compound, symmetry, case, method, remark, result, experiment
Sb₂SiZr₆, P6̄2m, "(101̄0) facet, 13.0 Å slab", r²SCAN, -, surface energy 1.54 J/m², -
cubic FeGaMn₂, -, "(110) facet, 8.0 Å slab", PBEsol+DMFT, -, largest lasting moment of a d shell in the paramagnet 3.216 μB; largest instantaneous moment of a d shell 3.442 μB, -
NbW2Mo, -, "(010) film, about 9 Å thick (on the ordered crystal's own axes)", MGGAC, -, work function 4.71 eV, -
Br₂ClCs₄H, P2/m, "S replacing Cl, 1 in every 4 substituted", r²SCAN, -, net spin moment of the cell 0.999 μB, -
Mo₂S₃Se₃Ti, Cm, -, r2SCAN+D3(BJ), -, energy of formation -0.99 eV per atom, -
Y2CI2, P-3m1, "sheet, 3 layers", r2SCAN+rVV10, -, ionization potential 5.33 eV, -
Ge₃O₈Zn₂, C2/m, "(100) facet, 4.8 Å slab", HSE06, -, ionization potential 7.34 eV, -
CdS, Pmmn, "(010) facet, 6.4 Å slab", LDA, -, ionization potential 6.14 eV, CdS (P63mc): ionisation energy 7.21 eV
Ta4Nb3, P6/mmm, -, r2SCAN+SOC, -, volume 18.4 Å³ per atom, -
V3CrSe8, R-3m, -, SCAN+rVV10, doubtful: it includes the strain energy of another functional's geometry, energy of formation -0.73 eV per atom, -
AgCu₂Ru, P3m1, "(112̄0) facet, 4.0 Å slab", BEEF-vdW, -, density of states within about 0.2 eV of the Fermi level 0.668 states/eV per atom; spin polarisation near the Fermi level 5.40 %; largest spin moment on one atom 1.065 μB, -
Ca5Ag3, Fmmm, -, r²SCAN, -, density of states within about 0.4 eV of the Fermi level 0.650 states/eV per atom, -
NiPdSi₄Ti₂, Pm, -, optPBE-vdW, -, density of states within about 0.4 eV of the Fermi level 0.439 states/eV per atom, -
Sr2Zn3InAl4, C222, "Li substituting for Zn (4-fold site), 1 in 9", MACE-MPA-0 (machine-learned potential), -, substitution energy -0.08 eV, -
Zn₃Zr, P6₃/mmc, "W replacing Zr, 1 in every 6 substituted", r²SCAN, -, lattice constant a 5.774 Å; lattice constant c 4.332 Å; mean distance from the doped site to its 12 nearest neighbours 2.758 Å; change in volume per atom -2.319 %, -
Cd₂S₆SeZn₅, R3m, "neutral S vacancy (site 1 of 6), 42 atoms per supercell, pure elements as reference", TM, doubtful: it includes the strain energy of another functional's geometry, defect formation energy 3.76 eV, -